Simulation summary

Rb2HgSeBr6 (I4/mmm) | r2SCAN | r2SCAN-calculated gap in the absence of spin-orbit effects 1.18 eV
MgCdSe2 (P3m1) | r²SCAN+rVV10 | mean Bader charge on magnesium atoms 1.67 e | mean Bader charge on cadmium atoms 0.80 e | mean Bader charge on selenium atoms -1.24 e
Ba2ZnPaO6 (Fm-3m) | r2SCAN | total DOS at the Fermi energy calculated with SOC 0.37 per eV per atom
LaNi2RuB (P4/mmm) | r2SCAN | ratio of absorption cross-section to particle volume for a small sphere suspended in water at wavelengths of 400 to 700 nm 11 μm²/μm³ | ratio of absorption cross-section to particle volume for a small sphere suspended in water at wavelengths of 700 to 1350 nm 3.8 μm²/μm³
Y2Co3IrP4 (P-4m2) | r2SCAN | computed Eg 0.00 eV
V2Ni3Pt (Pmm2) | r2SCAN | electron occupation of the 3d subshell per vanadium atom 3.9 | centre of gravity of the occupied V 3d states with respect to the Fermi energy -2.20 eV | electron occupation of the 3d subshell per nickel atom 8.8 | centre of gravity of the occupied Ni 3d states with respect to the Fermi energy -2.11 eV | electron occupation of the 5d subshell per platinum atom 8.9 | centre of gravity of the occupied Pt 5d states with respect to the Fermi energy -4.33 eV
Y2RhGe2 (C2/m) | r2SCAN | elastic stiffness C44 58.0 GPa | elastic stiffness C55 59.3 GPa | elastic stiffness C66 59.8 GPa | elastic stiffness C15 -1.9 GPa | elastic stiffness C25 9.8 GPa | elastic stiffness C35 10.0 GPa
sodium thioantimonite (P2_13) | r2SCAN | computed Eg^dir 2.88 eV | computed Eg^SOC 2.75 eV